{"formula": "bare Ir(111) slab", "case": "reaction Ru(tmm)(CO)3 → C7H5O3Ru* + H* (by C-H scission; Ru(tmm)(CO)3 = tricarbonyl(trimethylenemethane)ruthenium) at a full inhibitor layer of aniline (bound by aniline → aniline*; 1.3 per nm²), cell footprint 1.59 nm²", "xc": "r2SCAN+rVV10", "remark": "other bonds change too", "atoms-in-molecules (AIM) charge of the reacting Ir atom at the transition state [e]": 0.04, "atoms-in-molecules (AIM) charge of the reacting C atom at the transition state [e]": -0.22, "atoms-in-molecules (AIM) charge of the reacting H atom at the transition state [e]": 0.01}